Simulation summary

According to DFT (PBEsol), the rubidium copper titanium nitride RbCuTiN2 (#115) (+0.75% uniaxial strain along [001]) (remark: doubtful) has a stress along the uniaxial loading direction (positive for tension) of 0.991 GPa.
According to mBJ, the scandium tantalum oxide Sc3TaO7 (#20) (+0.8% biaxial strain in the (010) plane) has a me* of 1.80 m_e.
According to DFT (PBE), the neodymium iridium gold silicide NdIrAuSi3 (#187) has a volume per atom of 18 A^3/atom.
According to PBE+U, the platinum vanadium oxide PtV2O6 (#65) has a largest on-site spin moment of 0.000 μB.
According to optB88-vdW, Cd4SSeTe2 (P3m1) has a volume per atom of 32 A^3/atom.
According to PET-OMat-S (machine-learned potential), the gadolinium indium nitride GdInN2 (#166) (+2% biaxial strain in the (0001) plane) has a strain energy per atom of 10.70 meV atom⁻¹ and a direction-averaged in-plane stress σip (positive for tension) of 5.906 GPa.
According to DFT (PBEsol), MoReS6 (P4/m) (at 8 GPa) has a unit-cell parameter a of 5.842 angstrom, a cell length c of 4.481 angstrom, a density of 5.152 g cm⁻³, an avg. NN distance rNN of 2.150 angstrom, a minimum first-shell coordination distance d_min of Mo of 2.241 angstrom and a maximum first-shell bond length around molybdenum of 2.308 angstrom.
According to HSE06@PBE, AlBN2 (#156) has a calculated smallest direct gap of 5.762 eV.